Simulation summary

compound & symmetry & theory & result \\
\hline
VYb$_2$GdO$_6$ & C2/m & r²SCAN+U & gadolinium site moment 6.81 μ_B; ytterbium site moment -0.53 μ_B; vanadium site moment 0.89 μ_B \\
Rh$_2$Ca$_2$Sb & C2/c & r²SCAN & closest Rh–Sb contact distance 2.62 Å; closest Ca–Rh contact distance 3.05 Å \\
U(PO4)(OH) & Cmce & r²SCAN+U & U 6d electron count per atom (filled states) 1.4; occupied U 6d band center relative to the valence band maximum -5.33 eV; U 5f electron count per atom (filled states) 2.6; occupied U 5f band center relative to the valence band maximum -0.87 eV; H 1s electron count per atom (filled states) 0.3; occupied H 1s band center relative to the valence band maximum -6.77 eV \\
Na2NpPuCl8 & P2/m & r²SCAN+U & Cl 3p electron count per atom (filled states) 5.5; occupied Cl 3p band center relative to the valence band maximum -3.11 eV \\